According to DFT (r2SCAN), LaRuBiO6 (P312) (remark: doubtful) has a hole mass (harmonic mean over directions) of 1.842 m_e.
At the hybrid DFT (HSE06) level, RbSnS2F (P21/m) shows a computed band gap of 3.01 eV.
According to PBEsol+DMFT, CaRuO4F (C2/m) has a largest lasting moment of a d shell in the paramagnet of 0.485 μB, a largest instantaneous moment of a d shell of 1.711 μB and a mass enhancement of the quasiparticles of 1.333.
At the DFT (PBEsol) level, ScInS2 (R-3m) ((0001)-plane biaxial strain: -1.5%) shows a volume of 21.1 Å³ per atom.